Formula  Space group  System  Theory  Tensile surface stress averaged over directions [N/m]
Y2AlGe3  Pnma  (101) surface, ending in Y over Al and Ge  r2SCAN  0.1
CuNbO3  P21/c  (100) surface, ending in O over CuNbO  r2SCAN  -0.2
Y2PdAu  P21/m  (100) surface, ending in 2 Y over PdAu  r2SCAN  0.9
antimony(V) fluoride (SbF₅)  No. 15  (510) slab, top layer F (out of 5 F), then 2 F (out of 5 F), 3 F (out of 5 F), 2 Sb, 4 F (out of 5 F) and 5 F  r2SCAN+rVV10  0.0